DFT results

According to rev-vdW-DF2 on r²SCAN+rVV10 geometries, Mo (single atom) / free-standing pristine 1L 1H-MoTe2 (remark: not checked against measurements; assumes that the spin changes freely) has an Eb for penetration through the sheet, from the most stable site of 4.09 eV.
According to RPBE on r²SCAN+rVV10 geometries, a lone iridium (Ir) atom on free-standing pristine monolayer 1H-MoS2, lattice stretched 6% in both in-plane directions (remark: not checked against measurements) has an Eb for penetration through the sheet, from the most stable site of 1.38 eV.